| Formula | Space group | Case | Functional | Remark | Result |
|---|---|---|---|---|---|
| bixbyite In2O3 | Ia-3 | Na on In's site, C2-symmetric In site, neutral, 1e20 defects/cm³ | r2SCAN + T-matrix and Boltzmann transport | this method missed its lab check | mean phonon-defect scattering rate at 0.5 THz (force-constant perturbation only) 0.11 ns⁻¹; mean phonon-defect scattering rate at 1 THz (force-constant perturbation only) 1.8 ns⁻¹; mean phonon-defect scattering rate at 1.5 THz (force-constant perturbation only) 12 ns⁻¹; mean phonon-defect scattering rate at 2 THz (force-constant perturbation only) 51 ns⁻¹; mean phonon-defect scattering rate at 3 THz (force-constant perturbation only) 100 ns⁻¹; mean phonon-defect scattering rate at 4 THz (force-constant perturbation only) 97 ns⁻¹ |
| MgO | - | Mn_Mg center, neutral defect with 5 unpaired electrons, concentration 1 × 10²⁰ cm⁻³ | r2SCAN + T-matrix and Boltzmann transport | this method missed its lab check; leaves out scattering by the defect's spin or reorientation | mean phonon-defect scattering rate at 2 THz (force-constant perturbation only) 0.024 ns⁻¹; mean phonon-defect scattering rate at 3 THz (force-constant perturbation only) 0.13 ns⁻¹; mean phonon-defect scattering rate at 4 THz (force-constant perturbation only) 0.44 ns⁻¹; mean phonon-defect scattering rate at 6 THz (force-constant perturbation only) 2.3 ns⁻¹; mean phonon-defect scattering rate at 8 THz (force-constant perturbation only) 15 ns⁻¹; mean phonon-defect scattering rate at 12 THz (force-constant perturbation only) 58 ns⁻¹ |
| diamond cubic Si | Fd-3m | Co on Si's site, neutral, 1 unpaired electron, 1e20 defects/cm³ | HSE06 (partly with r2SCAN force constants) + T-matrix and Boltzmann transport | the same calculation in r2SCAN missed its lab check; leaves out scattering by the defect's spin or reorientation; rough, as its electronic state depends on the k-points | mean phonon-defect scattering rate at 1 THz (force-constant perturbation only) 3.9 ns⁻¹; mean phonon-defect scattering rate at 1.5 THz (force-constant perturbation only) 46 ns⁻¹; mean phonon-defect scattering rate at 2 THz (force-constant perturbation only) 590 ns⁻¹; mean phonon-defect scattering rate at 3 THz (force-constant perturbation only) 110 ns⁻¹; mean phonon-defect scattering rate at 4 THz (force-constant perturbation only) 130 ns⁻¹; mean phonon-defect scattering rate at 6 THz (force-constant perturbation only) 110 ns⁻¹ |
| 3C-SiC | - | Gd_Si center, charge -1, defect conc. 1E20 cm-3, w/o free-carrier scattering | PBEsol (partly with r2SCAN force constants) + T-matrix and Boltzmann transport | the same calculation in r2SCAN missed its lab check on dopants that give free carriers; the defect's scattering is probably a little low; from a small supercell, whose images affect the defect strongly | mean phonon-defect scattering rate at 2 THz (force-constant perturbation only) 0.49 ns⁻¹; mean phonon-defect scattering rate at 3 THz (force-constant perturbation only) 3.2 ns⁻¹; mean phonon-defect scattering rate at 4 THz (force-constant perturbation only) 17 ns⁻¹; mean phonon-defect scattering rate at 6 THz (force-constant perturbation only) 270 ns⁻¹; mean phonon-defect scattering rate at 8 THz (force-constant perturbation only) 130 ns⁻¹; mean phonon-defect scattering rate at 12 THz (force-constant perturbation only) 35 ns⁻¹ |
| wurtzite AlN | P63mc | Mo on Al's site, charge +1, 2 unpaired electrons, no free-carrier scattering, 1e20 defects/cm³ | HSE06 (partly with r2SCAN force constants) + T-matrix and Boltzmann transport | the same calculation in r2SCAN missed its lab check on dopants that give free carriers; the defect's scattering is probably a little low; leaves out scattering by the defect's spin or reorientation | mean phonon-defect scattering rate at 2 THz (force-constant perturbation only) 0.67 ns⁻¹; mean phonon-defect scattering rate at 3 THz (force-constant perturbation only) 4.9 ns⁻¹; mean phonon-defect scattering rate at 4 THz (force-constant perturbation only) 36 ns⁻¹; mean phonon-defect scattering rate at 6 THz (force-constant perturbation only) 65 ns⁻¹; mean phonon-defect scattering rate at 8 THz (force-constant perturbation only) 67 ns⁻¹; mean phonon-defect scattering rate at 12 THz (force-constant perturbation only) 40 ns⁻¹ |
| monoclinic HfO2 | P21/c | S on O's site, threefold O site, neutral, S relaxed off the site, 1e20 defects/cm³ | r2SCAN + T-matrix and Boltzmann transport | this method missed its lab check; the host's anharmonic force constants fit less well than usual | mean phonon-defect scattering rate at 1.5 THz (force-constant perturbation only) 2.2 ns⁻¹; mean phonon-defect scattering rate at 2 THz (force-constant perturbation only) 9.2 ns⁻¹; mean phonon-defect scattering rate at 3 THz (force-constant perturbation only) 50 ns⁻¹; mean phonon-defect scattering rate at 4 THz (force-constant perturbation only) 63 ns⁻¹; mean phonon-defect scattering rate at 6 THz (force-constant perturbation only) 110 ns⁻¹; mean phonon-defect scattering rate at 8 THz (force-constant perturbation only) 120 ns⁻¹ |
| zinc-blende AlAs | F-43m | Sb on As's site, neutral, 1e20 defects/cm³ | HSE06 (partly with r2SCAN force constants) + T-matrix and Boltzmann transport | the same calculation in r2SCAN missed its lab check | mean phonon-defect scattering rate at 0.5 THz (force-constant perturbation only) 0.0010 ns⁻¹; mean phonon-defect scattering rate at 1 THz (force-constant perturbation only) 0.019 ns⁻¹; mean phonon-defect scattering rate at 1.5 THz (force-constant perturbation only) 0.15 ns⁻¹; mean phonon-defect scattering rate at 2 THz (force-constant perturbation only) 0.88 ns⁻¹; mean phonon-defect scattering rate at 3 THz (force-constant perturbation only) 15 ns⁻¹; mean phonon-defect scattering rate at 4 THz (force-constant perturbation only) 10 ns⁻¹ |
| α-Al2O3 | - | Ge_Al center, charge -1, defect conc. 1E20 cm-3, w/o free-carrier scattering | r2SCAN + T-matrix and Boltzmann transport | this method missed its lab check on dopants that give free carriers; the defect's scattering is probably a little low | mean phonon-defect scattering rate at 2 THz (force-constant perturbation only) 0.60 ns⁻¹; mean phonon-defect scattering rate at 3 THz (force-constant perturbation only) 3.2 ns⁻¹; mean phonon-defect scattering rate at 4 THz (force-constant perturbation only) 12 ns⁻¹; mean phonon-defect scattering rate at 6 THz (force-constant perturbation only) 140 ns⁻¹; mean phonon-defect scattering rate at 8 THz (force-constant perturbation only) 160 ns⁻¹; mean phonon-defect scattering rate at 12 THz (force-constant perturbation only) 180 ns⁻¹ |
| diamond (C) | - | Co_C center, charge +1, defect conc. 1E20 cm-3, w/o free-carrier scattering | PBEsol (partly with r2SCAN force constants) + T-matrix and Boltzmann transport | the same calculation in r2SCAN missed its lab check on dopants that give free carriers; from a small supercell, whose images affect the defect strongly | mean phonon-defect scattering rate at 4 THz (force-constant perturbation only) 0.17 ns⁻¹; mean phonon-defect scattering rate at 6 THz (force-constant perturbation only) 0.90 ns⁻¹; mean phonon-defect scattering rate at 8 THz (force-constant perturbation only) 3.2 ns⁻¹; mean phonon-defect scattering rate at 12 THz (force-constant perturbation only) 57 ns⁻¹; mean phonon-defect scattering rate at 16 THz (force-constant perturbation only) 140 ns⁻¹; mean phonon-defect scattering rate at 24 THz (force-constant perturbation only) 84 ns⁻¹ |
| ZnO | - | Ta_Zn center, charge +3, defect conc. 1E20 cm-3, w/o free-carrier scattering | HSE06 (partly with r2SCAN force constants) + T-matrix and Boltzmann transport | the same calculation in r2SCAN missed its lab check on dopants that give free carriers; the defect's scattering is probably a little low | mean phonon-defect scattering rate at 1.5 THz (force-constant perturbation only) 23 ns⁻¹; mean phonon-defect scattering rate at 2 THz (force-constant perturbation only) 70 ns⁻¹; mean phonon-defect scattering rate at 3 THz (force-constant perturbation only) 110 ns⁻¹; mean phonon-defect scattering rate at 4 THz (force-constant perturbation only) 110 ns⁻¹ |
| zinc-blende GaP | F-43m | H on P's site, neutral, H relaxed off the site, like an interstitial beside a vacancy, 1e20 defects/cm³ | HSE06 (partly with r2SCAN force constants) + T-matrix and Boltzmann transport | the same calculation in r2SCAN missed its lab check | mean phonon-defect scattering rate at 0.5 THz (force-constant perturbation only) 0.040 ns⁻¹; mean phonon-defect scattering rate at 1 THz (force-constant perturbation only) 0.84 ns⁻¹; mean phonon-defect scattering rate at 1.5 THz (force-constant perturbation only) 8.3 ns⁻¹; mean phonon-defect scattering rate at 2 THz (force-constant perturbation only) 110 ns⁻¹; mean phonon-defect scattering rate at 3 THz (force-constant perturbation only) 85 ns⁻¹ |
| c-boron monoarsenide | - | substitutional copper on the boron site, charge -2, defect conc. 1E20 cm-3, w/o free-carrier scattering | HSE06 (partly with r2SCAN force constants) + T-matrix and Boltzmann transport | the same calculation in r2SCAN missed its lab check on dopants that give free carriers | mean phonon-defect scattering rate at 1.5 THz (force-constant perturbation only) 0.22 ns⁻¹; mean phonon-defect scattering rate at 2 THz (force-constant perturbation only) 0.75 ns⁻¹; mean phonon-defect scattering rate at 3 THz (force-constant perturbation only) 5.9 ns⁻¹; mean phonon-defect scattering rate at 4 THz (force-constant perturbation only) 75 ns⁻¹; mean phonon-defect scattering rate at 6 THz (force-constant perturbation only) 64 ns⁻¹; mean phonon-defect scattering rate at 8 THz (force-constant perturbation only) 35 ns⁻¹ |
| β-Si3N4 | P63/m | C_N center, neutral defect with 1 unpaired electron, 2c nitrogen position on the 3-fold axis, 1e20 defects per cm³ | r2SCAN + T-matrix and Boltzmann transport | this method missed its lab check; leaves out scattering by the defect's spin or reorientation; this method makes the pure crystal's conductivity far too high | mean phonon-defect scattering rate at 2 THz (force-constant perturbation only) 0.095 ns⁻¹; mean phonon-defect scattering rate at 3 THz (force-constant perturbation only) 1.0 ns⁻¹; mean phonon-defect scattering rate at 4 THz (force-constant perturbation only) 1.6 ns⁻¹; mean phonon-defect scattering rate at 6 THz (force-constant perturbation only) 23 ns⁻¹; mean phonon-defect scattering rate at 8 THz (force-constant perturbation only) 29 ns⁻¹; mean phonon-defect scattering rate at 12 THz (force-constant perturbation only) 17 ns⁻¹ |
| monoclinic Ga2O3 | - | Cu_i center, charge +1, defect conc. 1E20 cm-3, w/o free-carrier scattering | PBEsol (partly with r2SCAN force constants) + T-matrix and Boltzmann transport | the same calculation in r2SCAN missed its lab check on dopants that give free carriers; the defect's scattering is probably a little low; the longest shear waves are probably too slow | mean phonon-defect scattering rate at 1 THz (force-constant perturbation only) 0.39 ns⁻¹ |
| Ge | - | S_Ge center, neutral, defect concentration 1 × 10²⁰ cm⁻³ | r2SCAN + T-matrix and Boltzmann transport | this method missed its lab check; rough, as its electronic state depends on the k-points; sensitive to a small gap between the defect's levels | mean phonon-defect scattering rate at 0.5 THz (force-constant perturbation only) 0.19 ns⁻¹; mean phonon-defect scattering rate at 1 THz (force-constant perturbation only) 4.0 ns⁻¹; mean phonon-defect scattering rate at 1.5 THz (force-constant perturbation only) 38 ns⁻¹; mean phonon-defect scattering rate at 2 THz (force-constant perturbation only) 89 ns⁻¹; mean phonon-defect scattering rate at 3 THz (force-constant perturbation only) 45 ns⁻¹; mean phonon-defect scattering rate at 4 THz (force-constant perturbation only) 150 ns⁻¹ |
| zinc-blende Ge0.5Si0.5 | - | Ga_Ge center, ordered structure, -1 charge state, defect concentration 1×10²⁰ cm⁻³, electron-phonon scattering neglected | r2SCAN + T-matrix and Boltzmann transport | this method missed its lab check on dopants that give free carriers; the real, disordered material conducts heat much less well | mean phonon-defect scattering rate at 0.5 THz (force-constant perturbation only) 0.00093 ns⁻¹; mean phonon-defect scattering rate at 1 THz (force-constant perturbation only) 0.014 ns⁻¹; mean phonon-defect scattering rate at 1.5 THz (force-constant perturbation only) 0.077 ns⁻¹; mean phonon-defect scattering rate at 2 THz (force-constant perturbation only) 0.35 ns⁻¹; mean phonon-defect scattering rate at 3 THz (force-constant perturbation only) 10 ns⁻¹; mean phonon-defect scattering rate at 4 THz (force-constant perturbation only) 9.5 ns⁻¹ |
| GaInZnO4 | R3m | P_O center, ordered model, O site with 3 Ga and 1 Zn neighbors, q = -1, defect density 1e20 cm⁻³, without phonon-carrier scattering | HSE06 (partly with r2SCAN force constants) + T-matrix and Boltzmann transport | the same calculation in r2SCAN missed its lab check on dopants that give free carriers; the defect's scattering is probably a little low; the real, disordered material conducts heat much less well | mean phonon-defect scattering rate at 0.5 THz (force-constant perturbation only) 0.13 ns⁻¹; mean phonon-defect scattering rate at 1 THz (force-constant perturbation only) 3.5 ns⁻¹; mean phonon-defect scattering rate at 1.5 THz (force-constant perturbation only) 68 ns⁻¹; mean phonon-defect scattering rate at 2 THz (force-constant perturbation only) 180 ns⁻¹; mean phonon-defect scattering rate at 3 THz (force-constant perturbation only) 76 ns⁻¹; mean phonon-defect scattering rate at 4 THz (force-constant perturbation only) 80 ns⁻¹ |
| c-BN | - | Ru_B center, charge +1, defect conc. 1E20 cm-3, w/o free-carrier scattering | PBEsol (partly with r2SCAN force constants) + T-matrix and Boltzmann transport | the same calculation in r2SCAN missed its lab check on dopants that give free carriers; the defect's scattering is probably a little low; from a small supercell, whose images affect the defect strongly | mean phonon-defect scattering rate at 3 THz (force-constant perturbation only) 0.17 ns⁻¹; mean phonon-defect scattering rate at 4 THz (force-constant perturbation only) 0.60 ns⁻¹; mean phonon-defect scattering rate at 6 THz (force-constant perturbation only) 4.5 ns⁻¹; mean phonon-defect scattering rate at 8 THz (force-constant perturbation only) 30 ns⁻¹; mean phonon-defect scattering rate at 12 THz (force-constant perturbation only) 190 ns⁻¹; mean phonon-defect scattering rate at 16 THz (force-constant perturbation only) 110 ns⁻¹ |
| zinc-blende GaAs | F-43m | Cl on As's site, charge +2, no free-carrier scattering, 1e20 defects/cm³ | HSE06 (partly with r2SCAN force constants) + T-matrix and Boltzmann transport | the same calculation in r2SCAN missed its lab check on dopants that give free carriers; the defect's scattering is probably a little low; rough, as a distortion around the defect is nearly unstable | mean phonon-defect scattering rate at 0.5 THz (force-constant perturbation only) 0.31 ns⁻¹; mean phonon-defect scattering rate at 1 THz (force-constant perturbation only) 17 ns⁻¹; mean phonon-defect scattering rate at 1.5 THz (force-constant perturbation only) 56 ns⁻¹; mean phonon-defect scattering rate at 2 THz (force-constant perturbation only) 20 ns⁻¹; mean phonon-defect scattering rate at 3 THz (force-constant perturbation only) 30 ns⁻¹; mean phonon-defect scattering rate at 4 THz (force-constant perturbation only) 130 ns⁻¹ |
| GaN | - | Li_i center, charge +1, defect conc. 1E20 cm-3, w/o free-carrier scattering | r2SCAN + T-matrix and Boltzmann transport | this method missed its lab check on dopants that give free carriers; the defect's scattering is probably a little low | mean phonon-defect scattering rate at 1 THz (force-constant perturbation only) 0.020 ns⁻¹; mean phonon-defect scattering rate at 1.5 THz (force-constant perturbation only) 0.10 ns⁻¹; mean phonon-defect scattering rate at 2 THz (force-constant perturbation only) 0.35 ns⁻¹; mean phonon-defect scattering rate at 3 THz (force-constant perturbation only) 2.3 ns⁻¹; mean phonon-defect scattering rate at 4 THz (force-constant perturbation only) 15 ns⁻¹; mean phonon-defect scattering rate at 6 THz (force-constant perturbation only) 54 ns⁻¹ |
| InP | - | Au_In center, charge -2, defect conc. 1E20 cm-3, w/o free-carrier scattering | HSE06 (partly with r2SCAN force constants) + T-matrix and Boltzmann transport | the same calculation in r2SCAN missed its lab check on dopants that give free carriers; the defect's scattering is probably a little low | mean phonon-defect scattering rate at 0.5 THz (force-constant perturbation only) 0.015 ns⁻¹; mean phonon-defect scattering rate at 1 THz (force-constant perturbation only) 0.61 ns⁻¹; mean phonon-defect scattering rate at 1.5 THz (force-constant perturbation only) 67 ns⁻¹; mean phonon-defect scattering rate at 2 THz (force-constant perturbation only) 40 ns⁻¹; mean phonon-defect scattering rate at 3 THz (force-constant perturbation only) 44 ns⁻¹ |
| AlSb | - | Be_Al center, charge -1, defect conc. 1E20 cm-3, w/o free-carrier scattering | PBEsol (partly with r2SCAN force constants) + T-matrix and Boltzmann transport | the same calculation in r2SCAN missed its lab check on dopants that give free carriers; the defect's scattering is probably a little low | mean phonon-defect scattering rate at 0.5 THz (force-constant perturbation only) 0.0047 ns⁻¹; mean phonon-defect scattering rate at 1 THz (force-constant perturbation only) 0.13 ns⁻¹; mean phonon-defect scattering rate at 1.5 THz (force-constant perturbation only) 2.7 ns⁻¹; mean phonon-defect scattering rate at 2 THz (force-constant perturbation only) 19 ns⁻¹; mean phonon-defect scattering rate at 3 THz (force-constant perturbation only) 9.8 ns⁻¹ |